At the r2SCAN + Landauer transport level, Mg substituting for Al at the Σ5 (310)[001] symmetric tilt grain boundary in θ-CuAl2 (2.2 solutes per nm² of boundary) (remark: this method missed its lab check on pure metals' clean boundaries; may include another fault beside the boundary; may not be converged) shows a ΔγGB (specific resistance change from the clean GB) of 0.091 fΩ m², a RA product of 0.593 fΩ m², an average electron reflection coefficient of 35.4 % and a conductance per area from the Landauer formula of 0.5969 ×10¹⁵ S/m².
According to r2SCAN with a full core hole, an O atom (neighbours Ga at 1.89 Å (which has 3 O), Ga at 1.89 Å (5 O), Zn at 1.96 Å (4 O); 3.18 Å from the defect) at an O vacancy (charge 0; the missing O was bonded to 2 Ga and 1 Zn; nearest metals Zn at 1.5 Å, Ga at 1.9 Å, Ga at 2.4 Å, Ga at 2.9 Å and Zn at 3.2 Å) in amorphous Ga-Zn oxide (Ga:Zn = 1:2) (1 eV broadening, energy scale calibrated to ZnO's measured peak) (remark: not checked against measurements; a learned potential made the glass; includes a lasting rearrangement of the glass) has an O K-edge absorption intensity at the top of peak 1 of 3 (as a cross section) of 0.99 Mb, a maximum cross-section σ_max of O K-edge absorption peak 2 of 3 of 1.00 Mb and a photoabsorption cross-section σ at the 3rd of 3 O K-edge peaks of 0.45 Mb.
According to optB88-vdW//rev-vdW-DF2, adsorbed atomic Mo on Si-terminated Mo3Si(110) precovered with 5.9 × 10¹⁴ O atoms/cm² (slab area 1.35 × 10⁻¹⁴ cm² per cell) (remark: the same calculation in rev-vdW-DF2 missed its lab check on clean surfaces; the layer rearranges into a higher form than its reference, and a lower one may exist) has an E_form relative to bulk Mo of 0.84 eV and a change in E_ads with respect to the pristine surface (positive = less strongly bound) of -0.35 eV.
According to hybrid DFT (HSE06), C on Si's site next to Cl on C's site in 4H-SiC (P63mc) (in its lowest form at each charge) (remark: not checked against measurements) has a relaxation volume (charge state +1, electron reservoir at the VBM) of 1.3 Å3, a ΔV_rel (q = +1, EF = EC) of 1.7 Å3, a gradient of formation energy against tensile biaxial strain, (001) plane, charge +1, p-type limit (EF at VBM) of -129 meV/%, a strain derivative of the defect formation energy for uniaxial stress along [100] (tensile strain positive), charge state +1, EF at the VBM, minimum over defect orientations of -96 meV/% and a formation energy change per unit tensile strain under [100] uniaxial stress, highest value over orientations, q = +1, EF at the valence band maximum of 39 meV/%.
According to DFT (r2SCAN), Pt_Si-Zn_Si in diamond cubic elemental silicon (charge-state-specific ground-state geometry) has a P_min (q = 0), lowest principal value of the elastic dipole tensor Pij (P > 0 for expansion) of -4.0 eV, a middle principal value of the elastic dipole tensor Pij at q = 0 (positive = expands the crystal) of 0.5 eV and a highest principal component of the elastic dipole tensor, P_max (charge state 0, positive for expansion of the host) of 0.5 eV.
According to r2SCAN+rVV10, a surface Ta atom (bonded to 5 N, and to Pt of the adsorbate; 0.5 Å below the adsorbate-free surface's top heavy atom) beside intact adsorbed Pt(MeCp)Me3 on distorted cubic TaN(100) without adsorbates (surface coverage 0.65 nm⁻²) (remark: the thin slab distorts; the surface is metastable, as it has a lower form; partly dissociated, with a bond stretched by over 18%) has a smallest bonded Ta–N distance of 2.14 angstrom, a largest bonded Ta–N distance of 2.31 angstrom and a bond length between surface Ta and adsorbate Pt of 2.65 angstrom.
According to DFT (r2SCAN), an O vacancy holding two H (charge 0) in amorphous indium gallium zinc oxide with an atomic ratio of In:Ga:Zn = 1:3:6 (remark: not checked against measurements; a learned potential made the glass; with the core hole its sign may differ; some sites include a lasting rearrangement of the glass) has an initial-state O 1s core-electron binding energy shift (ΔCEBE) from the same atoms in the defect-free host, averaged over O within 4 Å of the defect, mean of 8 sites sampled of 0.00 eV, an initial-state chemical shift of the O 1s binding energy (average for neighbouring O atoms up to 4 Å from the defect, relative to their own defect-free values, lower end of the range over 8 sites) of -0.07 eV, an initial-state chemical shift of the O 1s binding energy (average for neighbouring O atoms up to 4 Å from the defect, relative to their own defect-free values, upper end of the range over 8 sites) of 0.08 eV and an initial-state O 1s ΔBE scatter (1σ) among 8 sites, each averaged over O within 4 Å of the defect, relative to the same atoms without the defect of 0.05 eV.
According to DFT (r2SCAN), C_Ge-N_Ge in diamond-cubic germanium (Fd-3m) (at the measured lattice, charge -3, C1 symmetry, local vibrational mode: the highest of 5, mainly a stretch of C-N) has a KE(defect N)/KE(mode) of 0.51, a KE(defect C)/KE(mode) of 0.49 and a tilt of the defect N atom's oscillation direction away from ⟨110⟩ of 20 degrees.